Relaxed structures from a DFT study of these cases:
- C on O's site with added H near the interface of amorphous HfO2 on amorphous In2O3
- C on O's site near the interface of amorphous HfO2 on amorphous In2O3

They can include metastable forms and reference structures, such as a clean host or a free molecule. Learned potentials proposed many of the starting structures, and made any amorphous part.

A periodic cell (CHHf40In52O157, charge +7), relaxed in r2SCAN:
251
Lattice="11 0 0 0 11 0 0 0 26.2338" pbc="T T T"
O 7.656 3.676 0.015
O 10.843 9.477 0.026
Hf 5.737 5.325 0.294
Hf 7.665 8.133 0.285
O 5.725 9.377 0.344
O 3.981 6.271 0.423
O 9.499 7.183 0.373
O 0.954 0.802 0.527
In 9.684 0.16 0.644
In 1.859 5.608 0.571
O 7.608 0.861 0.734
O 10.687 4.576 0.725
O 2.568 3.617 0.855
O 2.726 9.776 1.042
In 3.984 8.164 1.218
In 0.684 2.766 1.286
In 5.6 0.26 1.439
O 6.627 6.944 1.544
O 3.691 1.308 1.607
O 8.6 9.357 1.746
O 9.83 1.906 1.908
In 10.823 8.303 1.867
In 7.815 2.739 2.006
O 1.747 7.33 1.981
O 5.519 4.467 2.068
In 2.044 0.16 2.423
O 6.013 1.92 2.7
In 4.135 3.036 2.749
In 10.148 5.163 2.83
O 1.197 4.85 2.862
O 8.161 4.622 3.062
O 0.25 10.053 3.104
O 1.28 1.966 3.259
In 6.309 5.977 3.312
O 4.353 7.426 3.282
O 5.586 10.183 3.37
In 7.478 9.253 3.454
O 10.212 7.141 3.608
In 2.363 6.447 3.784
In 10.254 1.478 3.977
O 8.209 1.908 4.064
O 3.475 4.57 4.217
O 7.342 7.468 4.464
O 2.712 10.583 4.481
In 6.288 1.019 4.644
In 1.523 3.635 4.614
O 10.35 3.607 4.621
In 4.196 9.06 4.635
O 4.281 2.117 4.74
In 8.171 3.718 5.106
In 0.893 9.615 5.074
O 7.765 10.441 5.088
O 6.33 5.084 5.193
O 2.352 7.98 5.317
In 9.314 7.348 5.475
O 10.646 0.399 5.711
O 1.328 5.548 5.732
In 4.698 3.881 5.858
In 3.151 0.92 6.092
O 6.65 2.653 6.179
O 8.975 5.372 6.163
O 5.119 0.117 6.37
O 1.764 2.471 6.351
In 6.267 6.851 6.367
O 4.862 8.351 6.472
O 10.544 8.79 6.452
In 8.969 10.329 6.716
H 8.439 5.364 7.017
O 7.943 8.018 7.013
In 10.935 4.736 7.055
In 2.654 6.628 7.09
O 4.599 5.668 7.183
In 0.319 1.465 7.534
O 9.864 3.026 7.605
O 1.913 10.832 7.603
In 5.999 1.505 7.772
O 4.348 2.955 7.857
In 5.724 9.579 7.917
O 10.255 6.448 8.223
O 7.447 10.888 8.154
O 1.776 4.895 8.341
O 7.592 5.218 8.353
In 0.44 9.166 8.543
O 10.154 10.894 8.462
In 5.691 4.542 8.739
O 1.853 7.659 8.742
In 8.367 7.18 8.922
O 4.719 0.088 9.103
O 6.285 7.963 9.131
In 8.704 3.542 9.305
O 1.306 2.001 9.444
O 6.698 2.624 9.426
In 2.86 3.473 9.452
In 2.651 0.3 9.588
In 0.679 6.035 9.703
O 9.603 8.678 9.857
In 8.652 10.867 10.021
O 10.342 4.499 10.228
O 4.428 4.607 10.25
O 1.422 9.867 10.475
O 9.192 1.925 10.728
In 5.611 1.24 10.785
O 3.578 1.639 11.007
O 6.679 10.326 10.959
In 0.194 2.831 11.141
O 7.71 6.826 11.124
In 5.896 8.326 11.123
O 7.598 4.597 11.283
O 4.065 7.312 11.383
O 2.044 4.132 11.49
O 0.768 6.95 11.614
In 2.335 8.425 11.604
C 7.357 5.748 11.772
In 10.047 8.342 11.856
In 3.85 5.326 12.068
O 9.07 10.252 12.085
O 6.665 1.542 12.501
In 8.21 2.929 12.561
O 0.904 1.609 12.776
In 2.921 2.383 12.905
O 10.172 3.734 12.917
O 6.725 5.894 12.878
O 4.538 3.636 13.118
In 0.115 5.52 13.142
In 7.181 10.612 13.135
O 6.177 8.703 13.206
In 10.492 0.074 13.334
O 9.565 7.02 13.386
O 3.18 9.078 13.353
O 0.289 9.148 13.459
O 9.233 1.624 14.007
O 1.475 4.067 14.234
O 4.022 6.004 14.166
In 7.704 7.386 14.186
O 7.212 3.644 14.359
O 3.652 1.086 14.453
Hf 0.107 2.631 14.7
Hf 4.387 8.068 14.68
In 2.311 10.473 14.673
O 8.751 9.197 14.842
Hf 5.289 4.084 14.914
O 0.694 6.513 14.927
O 6.972 0.372 15.126
O 0.527 0.519 15.149
Hf 10.68 8.265 15.279
Hf 7.946 2.245 15.641
Hf 2.389 5.497 15.564
O 6.17 7.717 15.554
O 9.672 3.663 15.664
O 1.432 8.974 15.841
O 4.106 9.747 15.775
O 3.517 3.791 15.923
Hf 4.901 0.596 16.137
O 8.647 6.437 16.171
O 5.862 2.518 16.273
O 3.318 7.226 16.28
O 9.221 0.945 16.599
O 0.887 2.41 16.615
O 5.807 5.205 16.644
Hf 8.187 10.231 16.572
O 10.175 9.6 17.012
Hf 6.865 6.953 17.242
Hf 9.255 4.768 17.251
O 1.712 5.032 17.347
O 6.215 10.57 17.379
Hf 0.134 0.676 17.477
O 3.562 1.059 17.516
O 8.005 3.195 17.499
Hf 2.232 8.368 17.62
Hf 2.517 3.098 17.674
O 7.987 8.508 17.736
O 0.42 7.41 17.948
Hf 6.22 3.889 18.096
O 1.443 10.233 18.188
O 7.611 5.487 18.473
O 4.374 3.298 18.575
O 10.532 4.455 18.713
O 8.365 10.529 18.826
Hf 9.942 8.649 18.933
O 1.526 1.686 18.961
O 5.936 7.681 19.02
O 10.11 1.512 19.08
O 3.506 9.164 19.052
O 2.833 6.707 19.166
Hf 6.536 9.702 19.153
Hf 1.037 5.802 19.32
Hf 2.959 0.181 19.4
O 2.111 3.972 19.614
O 8.862 7.322 19.943
O 5.047 10.874 19.887
Hf 0.19 2.932 20.137
O 5.996 4.469 20.146
Hf 7.087 6.365 20.426
Hf 3.874 7.746 20.445
O 10.375 9.962 20.361
Hf 8.911 0.621 20.486
O 0.332 7.525 20.491
O 7.175 1.82 20.635
Hf 4.059 3.584 20.557
O 3.594 1.664 20.873
O 0.227 4.917 21.131
O 7.17 10.186 21.102
O 1.907 10.696 21.184
O 8.463 5.086 21.267
O 9.553 2.488 21.389
O 5.409 6.989 21.409
Hf 5.642 0.77 21.631
Hf 0.758 9.122 21.766
Hf 7.432 3.489 21.876
O 3.192 4.799 21.878
Hf 9.857 6.526 21.881
O 2.65 8.075 21.936
O 1.049 2.467 21.966
O 7.782 7.482 22.142
O 5.35 2.824 22.211
O 9.258 0.148 22.46
O 9.948 8.507 22.679
O 4.224 10.861 22.73
Hf 2.46 1.051 22.776
Hf 8.043 9.552 22.934
Hf 1.304 4.415 22.977
O 6.355 4.94 22.975
O 0.709 6.468 23.04
Hf 10.208 1.781 23.338
Hf 6.298 6.921 23.439
O 6.749 0.401 23.534
O 8.187 2.931 23.623
Hf 4.383 4.42 23.564
O 2.955 2.839 23.712
O 6.129 8.929 23.656
O 0.773 0.552 23.784
O 4.408 6.484 23.835
O 1.085 8.991 23.855
O 9.357 6.206 23.963
Hf 2.494 7.278 23.972
O 10.827 3.624 24.118
O 2.46 5.19 24.464
Hf 4.93 10.285 24.58
O 3.084 0.471 24.814
Hf 10.402 7.851 24.753
O 3.423 8.891 24.943
O 8.544 9.006 24.856
O 9.291 1.176 25.071
Hf 7.332 1.763 25.098
In 9.323 4.633 25.312
O 6.889 6.566 25.337
O 5.019 3.813 25.384
Hf 1.685 10.178 25.493
O 5.408 1.064 25.632
O 1.169 7.181 25.597
In 3.551 2.255 25.823

A periodic cell (CHHf40In52O157, charge +5), relaxed in r2SCAN:
251
Lattice="11 0 0 0 11 0 0 0 26.2338" pbc="T T T"
O 7.703 3.685 0.016
O 10.895 9.463 -0.002
Hf 5.82 5.304 0.341
O 4.09 6.29 0.339
O 9.551 7.127 0.276
Hf 7.752 8.116 0.302
O 5.776 9.374 0.295
O 1.001 0.781 0.511
In 1.968 5.589 0.515
In 9.721 0.138 0.644
O 7.661 0.871 0.731
O 10.778 4.516 0.659
O 2.619 3.605 0.821
O 2.793 9.795 1.005
In 4.074 8.171 1.217
In 0.765 2.722 1.312
In 5.681 0.23 1.47
O 6.74 6.906 1.549
O 3.757 1.309 1.626
O 8.653 9.362 1.717
In 0.07 8.314 1.801
O 9.884 1.856 1.915
O 1.992 7.329 1.882
In 7.881 2.71 2.08
O 5.449 4.519 2.13
In 2.147 0.138 2.475
O 6.064 1.907 2.707
In 10.181 5.088 2.68
In 4.172 3.017 2.846
O 1.292 4.896 2.833
O 8.194 4.609 2.963
O 0.416 9.983 3.126
O 1.349 1.968 3.263
O 10.363 7.073 3.302
O 4.524 7.454 3.255
O 5.745 10.116 3.339
In 6.491 5.949 3.352
In 7.651 9.158 3.519
In 2.629 6.435 3.664
In 10.299 1.454 3.989
O 8.248 1.925 4.131
O 10.323 3.606 4.409
O 3.419 4.56 4.399
O 7.786 7.34 4.451
O 2.867 10.542 4.487
In 6.353 0.976 4.665
In 1.419 3.747 4.669
O 4.363 2.11 4.757
In 4.402 9.032 4.755
O 7.814 10.41 5.104
O 6.397 4.984 5.186
In 1.06 9.679 5.188
In 8.3 3.655 5.346
In 10.072 6.948 5.317
O 2.466 7.881 5.272
O 10.609 0.274 5.658
O 0.819 5.656 5.807
In 4.793 3.839 5.99
In 3.179 0.995 6.125
O 1.574 2.417 6.247
O 8.987 5.473 6.242
O 6.642 2.559 6.251
In 6.996 6.64 6.343
O 5.33 8.02 6.315
O 5.122 10.897 6.29
O 10.663 8.643 6.37
In 8.962 10.052 6.731
In 2.432 6.519 6.98
O 4.247 5.498 7.186
O 9.55 2.869 7.332
In 10.678 4.694 7.413
O 7.954 8.201 7.411
O 1.901 10.772 7.418
In 0.214 1.352 7.451
O 4.06 2.446 7.635
In 5.911 1.345 7.765
In 5.886 9.345 7.815
O 1.693 4.775 8.23
O 7.201 5.293 8.243
O 7.423 10.822 8.165
O 10.176 10.708 8.411
O 10.395 6.705 8.48
In 0.263 8.823 8.615
O 1.936 7.56 8.728
In 5.28 5.807 8.938
In 8.334 3.425 9.081
In 8.4 6.981 9.114
O 4.663 10.798 9.11
In 2.918 3.345 9.189
O 1.28 1.892 9.331
O 5.957 7.763 9.258
In 2.577 0.103 9.444
O 6.603 2.334 9.453
O 10.247 4.306 9.606
In 0.872 5.9 9.821
O 9.387 8.728 9.969
In 8.623 10.819 9.967
O 4.331 4.557 10.192
O 1.319 9.768 10.485
O 9.151 1.859 10.639
In 5.546 1.039 10.719
O 3.529 1.583 10.905
In 0.112 2.845 10.906
C 7.567 5.84 10.952
O 6.653 10.194 11.01
O 1.778 4.335 11.133
O 7.766 4.581 11.055
O 3.803 7.353 11.22
In 5.631 8.363 11.211
O 6.645 6.378 11.659
O 0.597 6.936 11.673
In 3.501 5.379 11.947
In 9.905 8.345 11.897
In 2.136 8.446 11.873
O 9.041 10.309 12.137
In 8.159 2.861 12.399
O 6.559 1.5 12.466
O 0.959 1.704 12.69
O 10.119 3.73 12.676
In 3.046 2.246 12.816
H 5.966 5.905 13.138
O 9.163 6.861 13.105
In 7.155 10.598 13.132
In 10.589 0.111 13.189
O 4.297 3.854 13.164
In 10.847 5.563 13.197
O 6.11 8.692 13.281
O 3.303 9.319 13.327
O 0.257 9.088 13.427
O 3.14 6.51 13.791
O 9.269 1.646 13.931
O 1.329 4.191 14.149
O 5.81 6.054 14.101
O 7.184 3.586 14.211
In 7.589 7.366 14.309
O 3.758 1.166 14.475
Hf 0.105 2.656 14.588
Hf 4.372 8.053 14.636
In 2.386 10.566 14.739
Hf 5.329 4.107 14.904
O 8.771 9.152 14.883
O 0.55 0.517 15.048
O 7.003 0.379 15.12
O 0.336 6.501 15.061
Hf 2.229 5.594 15.445
Hf 10.7 8.381 15.364
Hf 7.986 2.268 15.557
O 9.68 3.722 15.552
O 6.129 8.065 15.761
O 1.514 8.958 15.775
O 4.064 9.767 15.84
O 3.476 3.993 15.855
O 8.515 6.427 16.134
Hf 4.962 0.601 16.158
O 5.905 2.547 16.264
O 3.389 7.168 16.277
O 9.244 0.971 16.546
O 0.931 2.43 16.507
Hf 8.2 10.242 16.574
O 5.821 5.22 16.667
O 10.224 9.679 17.03
Hf 9.271 4.816 17.181
O 1.63 5.096 17.307
Hf 6.806 7.007 17.255
O 8.056 3.243 17.414
O 6.268 10.627 17.408
Hf 0.164 0.744 17.451
O 3.637 1.144 17.509
Hf 2.526 3.216 17.609
Hf 2.347 8.41 17.571
O 8.054 8.503 17.768
O 0.478 7.515 17.914
Hf 6.273 3.91 18.089
O 1.546 10.322 18.065
O 4.378 3.413 18.52
O 7.64 5.513 18.477
O 10.514 4.508 18.693
O 8.409 10.56 18.817
O 1.55 1.764 18.897
Hf 9.977 8.678 18.94
O 5.952 7.737 19.049
O 10.138 1.556 19.054
O 2.866 6.754 19.13
O 3.539 9.214 19.051
Hf 6.58 9.739 19.172
Hf 1.053 5.856 19.263
Hf 3 0.243 19.358
O 2.129 4.043 19.566
O 5.087 10.912 19.883
O 8.916 7.334 19.955
Hf 0.216 2.989 20.109
O 6.034 4.473 20.14
O 10.431 10.012 20.337
Hf 7.128 6.374 20.422
Hf 3.913 7.771 20.427
Hf 8.955 0.657 20.477
Hf 4.085 3.629 20.522
O 0.376 7.573 20.461
O 7.217 1.85 20.617
O 3.626 1.715 20.831
O 0.261 4.961 21.099
O 7.219 10.223 21.095
O 1.946 10.741 21.142
O 8.498 5.101 21.262
O 9.597 2.514 21.375
O 5.434 6.982 21.386
Hf 5.683 0.802 21.634
Hf 0.808 9.162 21.751
O 1.101 2.515 21.919
Hf 7.464 3.51 21.878
O 3.228 4.823 21.853
Hf 9.896 6.551 21.855
O 2.688 8.114 21.913
O 7.806 7.508 22.129
O 5.382 2.846 22.197
O 9.297 0.173 22.445
O 9.986 8.535 22.645
O 4.258 10.9 22.711
Hf 2.503 1.095 22.754
Hf 1.342 4.444 22.949
Hf 8.082 9.573 22.934
O 6.391 4.962 22.959
O 0.75 6.503 23.019
Hf 10.237 1.808 23.336
Hf 6.33 6.943 23.441
O 6.785 0.427 23.526
O 8.222 2.937 23.614
Hf 4.419 4.44 23.562
O 6.158 8.957 23.61
O 0.817 0.592 23.747
O 2.993 2.869 23.69
O 4.431 6.512 23.771
O 1.125 9.024 23.835
O 9.392 6.213 23.909
Hf 2.536 7.313 23.954
O 10.854 3.662 24.07
O 2.502 5.212 24.442
Hf 4.981 10.302 24.577
Hf 10.447 7.851 24.717
O 3.134 0.508 24.794
O 8.585 9.01 24.837
O 3.467 8.923 24.895
O 9.336 1.184 25.064
Hf 7.377 1.795 25.127
In 9.363 4.679 25.311
O 6.91 6.573 25.326
O 5.085 3.821 25.366
Hf 1.744 10.212 25.489
O 5.467 1.064 25.644
O 1.212 7.184 25.578
In 3.636 2.253 25.847

A periodic cell (CHHf40In52O157, charge +7), relaxed in r2SCAN:
251
Lattice="11 0 0 0 11 0 0 0 26.2338" pbc="T T T"
O 7.678 3.701 0.067
O 4.1 6.249 0.329
O 9.555 7.184 0.324
Hf 7.723 8.127 0.316
O 5.755 9.361 0.341
Hf 5.844 5.273 0.352
In 1.964 5.575 0.418
O 0.981 0.795 0.559
In 9.702 0.162 0.66
O 10.748 4.536 0.686
O 7.638 0.892 0.766
O 2.594 3.612 0.834
O 2.742 9.783 1.032
In 4.011 8.149 1.123
In 0.758 2.747 1.357
In 5.662 0.219 1.502
O 6.788 6.843 1.561
O 3.744 1.317 1.68
O 1.947 7.253 1.848
In 0.033 8.269 1.758
O 8.587 9.384 1.776
O 9.868 1.888 1.95
In 7.852 2.693 2.1
O 5.433 4.493 2.16
In 2.126 0.147 2.48
In 10.158 5.094 2.705
O 6.047 1.891 2.773
In 4.173 2.997 2.923
O 1.242 4.809 2.921
O 8.181 4.561 3.096
O 0.411 9.947 3.11
O 4.479 7.393 3.192
O 1.336 1.948 3.327
In 6.433 5.957 3.366
O 10.415 7.062 3.356
O 5.696 10.13 3.423
In 2.581 6.368 3.624
In 7.609 9.181 3.584
In 10.297 1.468 4.006
O 8.236 1.841 4.192
O 10.3 3.577 4.529
O 3.389 4.546 4.49
O 7.798 7.332 4.46
O 2.868 10.53 4.598
In 6.305 0.999 4.729
In 4.319 8.924 4.662
In 1.392 3.721 4.754
O 4.356 2.09 4.875
In 1.044 9.614 5.102
O 6.315 5.014 5.215
In 8.265 3.686 5.282
O 2.444 7.818 5.264
O 7.605 10.331 5.31
In 10.005 6.971 5.352
O 10.663 0.294 5.688
O 0.754 5.678 5.894
In 4.741 3.884 6.084
O 5.359 8.01 6.214
In 3.171 0.97 6.278
O 6.653 2.659 6.288
O 8.919 5.477 6.296
O 1.609 2.441 6.373
In 7.001 6.61 6.36
O 10.714 8.661 6.402
O 5.103 0.014 6.631
In 9.075 10.182 6.708
In 2.382 6.53 7.029
O 4.229 5.581 7.334
O 8.067 8.261 7.278
In 0.213 1.411 7.54
O 9.537 2.921 7.534
In 10.62 4.737 7.468
In 6.194 9.401 7.476
O 1.937 10.861 7.701
O 4.094 2.468 7.756
In 6.04 1.517 7.856
O 7.461 10.971 8.212
O 1.659 4.788 8.283
O 10.169 10.773 8.446
O 7.182 5.512 8.487
O 10.389 6.749 8.535
In 0.227 8.843 8.623
O 1.976 7.58 8.893
In 5.181 6.184 9.061
In 8.378 7.19 9.105
In 2.857 3.333 9.237
In 8.311 3.608 9.242
O 6.117 8.074 9.179
O 1.165 1.949 9.467
O 6.45 2.596 9.592
In 2.335 0.138 9.767
O 10.218 4.431 9.801
H 5.407 3.758 9.923
In 0.85 5.873 9.893
O 9.369 8.799 10.01
In 8.644 10.921 10.034
O 4.639 4.393 10.089
O 3.833 9.857 10.471
O 0.967 9.665 10.597
O 9.035 2.015 10.696
O 3.481 1.708 10.875
O 6.644 10.629 10.937
In 0.035 2.869 11.019
O 4.232 6.965 10.978
In 5.561 8.819 11.042
In 5.5 1.395 11.055
O 2.016 4.351 11.119
O 7.656 6.867 11.189
In 2.536 8.333 11.179
O 7.478 4.632 11.277
O 0.833 6.96 11.687
C 7.285 5.798 11.79
In 10.346 8.575 11.839
In 3.807 5.195 12.015
O 9.053 10.357 12.165
In 8.195 3.028 12.556
O 0.825 1.688 12.697
O 6.611 1.67 12.715
O 10.155 3.884 12.735
In 2.848 2.259 12.936
O 6.698 5.918 12.927
O 4.478 3.526 13.049
O 6.091 8.881 13.116
In 0.039 5.644 13.207
O 3.155 8.682 13.209
In 7.205 10.735 13.168
O 9.61 7.229 13.404
In 10.425 0.134 13.481
O 0.315 9.265 13.627
In 7.669 7.63 13.898
O 9.25 1.776 13.996
O 1.506 4.089 14.111
O 4.058 5.923 14.111
O 3.609 0.866 14.296
O 7.24 3.75 14.367
In 2.226 10.218 14.47
Hf 4.413 8.006 14.643
Hf 0.132 2.703 14.7
Hf 5.302 4.142 14.867
O 8.727 9.267 14.916
O 0.662 6.487 14.996
O 0.641 0.61 15.133
O 6.997 0.447 15.172
O 6.273 7.668 15.437
Hf 10.574 8.206 15.413
Hf 2.394 5.497 15.529
Hf 7.948 2.324 15.631
O 9.712 3.801 15.607
O 4.014 9.687 15.681
O 3.525 3.78 15.861
O 1.374 8.941 15.896
Hf 4.854 0.552 16.055
O 5.851 2.545 16.221
O 3.345 7.194 16.228
O 8.953 6.651 16.353
O 9.295 1.016 16.517
O 0.879 2.494 16.605
O 5.864 5.266 16.577
Hf 8.172 10.348 16.644
O 10.166 9.677 17.087
Hf 7.018 7.05 17.183
O 6.058 10.365 17.224
Hf 9.326 4.821 17.263
O 1.769 5.042 17.33
Hf 0.192 0.684 17.437
O 3.56 1.071 17.44
O 8.03 3.245 17.472
Hf 2.556 3.109 17.647
Hf 2.32 8.396 17.59
O 0.501 7.406 17.912
O 8.041 8.636 17.887
Hf 6.229 3.948 18.036
O 1.503 10.228 18.203
O 7.64 5.529 18.405
O 4.404 3.312 18.553
O 10.585 4.459 18.704
O 8.03 10.935 18.717
O 1.565 1.708 18.92
Hf 10.032 8.547 18.914
O 5.997 7.67 18.953
O 10.16 1.497 19.054
O 2.874 6.744 19.124
O 3.636 9.207 19.06
Hf 6.426 9.772 19.114
Hf 1.099 5.806 19.303
Hf 2.977 0.224 19.401
O 2.147 3.987 19.597
O 5.059 0.068 19.823
O 8.96 7.221 19.931
Hf 0.214 2.934 20.124
O 6.017 4.514 20.103
O 10.266 9.948 20.268
Hf 8.876 0.669 20.423
Hf 7.103 6.388 20.377
Hf 3.889 7.756 20.444
Hf 4.088 3.621 20.545
O 0.395 7.56 20.456
O 7.18 1.872 20.7
O 3.571 1.716 20.894
O 0.257 4.933 21.109
O 7.134 10.193 21.074
O 1.877 10.744 21.154
O 8.466 5.093 21.261
O 9.573 2.501 21.361
O 5.44 7.026 21.371
Hf 5.644 0.822 21.636
Hf 0.748 9.167 21.737
Hf 7.439 3.528 21.911
O 3.21 4.832 21.861
Hf 9.87 6.524 21.854
O 2.644 8.128 21.905
O 1.061 2.489 21.953
O 7.793 7.501 22.106
O 5.345 2.874 22.209
O 9.264 0.161 22.416
O 9.956 8.52 22.638
O 4.224 10.884 22.719
Hf 2.477 1.098 22.783
Hf 8.052 9.568 22.897
Hf 1.321 4.428 22.956
O 6.36 4.971 22.986
O 0.721 6.49 23.022
Hf 10.206 1.786 23.325
Hf 6.316 6.954 23.436
O 6.746 0.448 23.542
Hf 4.395 4.456 23.578
O 6.135 8.965 23.619
O 2.961 2.88 23.71
O 8.212 2.966 23.653
O 4.402 6.537 23.745
O 0.788 0.594 23.793
O 1.095 9.037 23.817
O 9.363 6.207 23.933
Hf 2.506 7.332 23.926
O 10.839 3.642 24.082
O 2.479 5.229 24.452
Hf 4.959 10.309 24.575
Hf 10.41 7.86 24.709
O 3.115 0.513 24.819
O 8.545 8.992 24.826
O 3.437 8.921 24.928
O 9.296 1.172 25.069
Hf 7.346 1.787 25.132
In 9.346 4.633 25.295
O 6.871 6.593 25.339
O 5.082 3.799 25.369
Hf 1.702 10.223 25.487
O 1.19 7.221 25.566
O 5.444 1.044 25.686
In 3.623 2.257 25.872
O 10.857 9.493 26.231

A periodic cell (CHHf40In52O157, charge +7), relaxed in r2SCAN:
251
Lattice="11 0 0 0 11 0 0 0 26.2338" pbc="T T T"
O 7.534 3.697 0.014
Hf 7.646 8.098 0.236
Hf 5.787 5.242 0.322
In 2.025 5.449 0.296
O 5.819 9.391 0.307
In 9.571 0.072 0.431
O 4.008 6.275 0.418
O 9.516 7.094 0.49
O 1.093 0.747 0.551
O 7.57 0.877 0.616
O 10.455 4.302 0.662
O 2.429 3.514 0.945
In 4.184 8.204 1.103
O 2.652 9.601 1.179
In 0.533 2.623 1.331
In 5.703 0.253 1.481
O 6.646 6.937 1.544
O 8.615 9.424 1.611
O 3.753 1.254 1.657
O 9.761 1.598 1.872
In 10.709 8.546 1.907
In 7.923 2.754 2.007
O 5.342 4.526 2.117
In 9.787 5.544 2.249
O 1.077 5.916 2.214
O 1.444 7.366 2.382
In 2.109 0.163 2.522
O 6.137 1.943 2.705
In 4.151 2.979 2.818
O 7.993 4.705 2.944
O 4.372 7.507 3.175
O 1.102 2.031 3.342
In 6.193 6.011 3.344
O 0.297 10.113 3.26
O 5.888 10.165 3.342
O 9.627 7.433 3.384
In 7.789 9.05 3.466
In 10.108 0.883 3.878
In 2.696 6.52 3.903
O 8.439 2.125 4.1
O 10.402 4.494 4.135
O 3.265 4.472 4.199
O 2.892 10.612 4.448
O 6.803 7.656 4.508
In 6.517 0.988 4.597
O 4.392 2.096 4.721
In 1.269 3.733 4.714
In 4.628 9.033 4.79
O 8.306 10.551 4.776
In 8.359 3.903 5.101
O 6.323 5.036 5.228
In 10.45 6.772 5.167
O 1.326 5.896 5.431
O 2.674 8.132 5.392
In 1.198 9.743 5.406
O 10.716 0.318 5.772
In 4.855 3.75 5.954
In 3.243 0.973 6.081
O 6.716 2.536 6.148
O 5.3 10.766 6.145
O 8.994 5.655 6.168
O 1.657 2.57 6.406
In 6.98 6.696 6.357
O 10.725 8.556 6.35
O 5.032 7.775 6.626
In 9.038 10.036 6.681
In 2.695 6.749 7.03
O 7.878 8.318 7.318
O 9.539 2.953 7.429
O 1.982 10.808 7.383
In 0.193 1.418 7.498
O 4.135 2.362 7.531
In 10.38 4.86 7.642
O 4.091 5.122 7.552
In 6.025 1.334 7.712
In 5.845 9.346 7.839
O 1.432 5.021 7.907
O 7.494 10.839 8.09
O 7.345 5.374 8.311
O 10.214 10.705 8.412
In 2.663 3.48 8.52
O 10.306 6.747 8.639
O 1.965 7.615 8.75
In 0.26 8.832 8.688
In 5.394 5.772 8.994
O 4.72 10.851 8.961
In 8.285 7.165 9.123
In 8.314 3.42 9.233
O 6.024 7.76 9.234
O 1.354 1.925 9.297
O 6.511 2.384 9.428
In 2.636 0.09 9.47
O 10.419 4.311 9.77
In 1.025 5.933 9.824
O 9.378 8.761 9.974
In 8.624 10.81 9.963
O 2.561 4.554 10.509
O 1.347 9.743 10.465
O 9.166 1.838 10.588
In 5.587 0.966 10.707
In 0.132 2.718 10.908
O 6.686 10.142 10.946
O 5.688 5.331 10.995
O 3.575 1.193 11.086
O 7.832 4.461 11.102
O 7.527 6.749 11.198
O 3.821 7.406 11.204
In 5.736 8.267 11.227
C 7.014 5.47 11.514
O 0.575 6.859 11.682
In 9.81 8.263 11.899
In 2.116 8.427 11.94
In 3.764 5.462 12.06
O 9.047 10.297 12.105
O 6.619 1.433 12.445
In 8.183 2.826 12.438
O 0.989 1.678 12.635
H 6.887 5.402 12.598
O 10.199 3.686 12.67
In 3.129 2.112 12.856
In 10.587 0.075 13.181
O 4.296 3.771 13.153
In 7.194 10.544 13.167
In 10.856 5.531 13.261
O 6.123 8.661 13.257
O 0.244 9.056 13.323
O 3.322 9.274 13.389
O 9.351 7.011 13.475
O 3.005 6.524 13.775
O 9.268 1.627 13.925
O 1.365 4.164 14.103
O 7.183 3.602 14.229
O 5.595 6.13 14.181
In 7.452 7.266 14.282
O 3.748 1.081 14.554
Hf 0.111 2.648 14.557
Hf 4.364 7.959 14.646
O 8.657 9.198 14.789
In 2.35 10.502 14.766
Hf 5.336 4.201 14.886
O 0.547 0.538 15.014
O 6.951 0.375 15.14
O 0.281 6.365 15.21
Hf 10.535 8.256 15.215
O 9.692 3.712 15.534
Hf 2.215 5.55 15.479
Hf 7.961 2.25 15.578
O 1.369 8.856 15.627
O 3.483 3.966 15.844
O 6.128 8.157 15.797
O 3.908 9.708 16.026
O 8.472 6.445 16.139
Hf 4.954 0.582 16.202
O 5.918 2.536 16.308
O 3.391 7.107 16.28
O 9.211 0.906 16.532
O 0.928 2.449 16.495
Hf 8.161 10.175 16.549
O 5.812 5.203 16.721
O 10.151 9.494 16.943
Hf 9.302 4.832 17.161
Hf 6.742 6.994 17.245
Hf 0.133 0.788 17.403
O 8.099 3.252 17.409
O 1.715 5.085 17.38
Hf 2.341 8.523 17.369
O 6.262 10.609 17.451
O 3.681 1.169 17.591
Hf 2.55 3.177 17.626
O 7.995 8.465 17.835
O 1.545 10.401 17.863
Hf 6.296 3.879 18.096
O 0.646 7.535 18.052
O 4.382 3.467 18.525
O 7.646 5.512 18.483
O 10.54 4.522 18.695
O 8.454 10.509 18.814
O 1.501 1.718 18.882
Hf 10 8.646 18.915
O 10.095 1.558 19.039
O 5.896 7.716 19.076
O 3.283 9.104 19.086
Hf 6.617 9.678 19.174
Hf 2.948 0.182 19.334
Hf 1.153 5.85 19.309
O 3.071 6.386 19.494
O 2.102 3.928 19.611
O 5.001 10.696 19.92
O 8.97 7.296 19.972
Hf 0.188 2.978 20.075
O 6.075 4.421 20.188
O 10.46 9.97 20.327
Hf 7.158 6.348 20.392
Hf 8.946 0.617 20.455
Hf 4.06 3.628 20.507
Hf 3.949 7.756 20.462
O 7.177 1.789 20.593
O 0.415 7.521 20.562
O 3.671 1.675 20.777
O 0.257 4.935 21.141
O 7.211 10.183 21.106
O 1.935 10.723 21.148
O 8.478 5.09 21.313
O 9.55 2.493 21.367
O 5.479 6.919 21.423
Hf 5.631 0.75 21.57
Hf 7.426 3.477 21.839
Hf 0.825 9.131 21.776
O 1.067 2.463 21.918
O 3.195 4.719 21.935
Hf 9.912 6.536 21.861
O 2.726 8.1 21.999
O 7.832 7.498 22.14
O 5.36 2.792 22.227
O 9.272 0.131 22.432
O 10.015 8.507 22.702
O 4.234 10.864 22.716
Hf 2.458 1.041 22.759
Hf 1.319 4.395 22.932
Hf 8.093 9.514 22.927
O 6.382 4.875 23.059
O 0.723 6.466 23.122
Hf 10.241 1.765 23.269
Hf 6.323 6.882 23.406
O 6.742 0.401 23.524
O 8.205 2.995 23.631
Hf 4.413 4.35 23.573
O 0.771 0.524 23.71
O 6.19 8.902 23.687
O 2.946 2.787 23.759
O 4.432 6.441 23.815
O 1.153 8.965 23.896
O 9.37 6.191 23.98
Hf 2.563 7.288 23.962
O 10.864 3.588 24.075
O 2.478 5.167 24.454
Hf 4.968 10.309 24.536
O 3.074 0.391 24.81
Hf 10.482 7.773 24.752
O 8.628 8.967 24.867
O 9.268 1.235 24.999
Hf 7.259 1.778 25.05
O 3.517 8.848 25.023
In 9.224 4.475 25.127
O 6.88 6.536 25.336
O 4.902 3.793 25.459
O 5.362 1.058 25.623
Hf 1.76 10.087 25.589
O 1.257 7.199 25.683
In 3.462 2.172 25.877
O 10.855 9.452 26.225
